Calculated properties

r2SCAN predicts that 2D PbGeS₂ (SnS prototype), top Ge+S, bottom Pb+S (diagonally polarized form, fully relaxed) (remark: not checked against measurements) has a relative energy E_rel with the polar configuration as reference of 50.51 meV per 4-atom cell.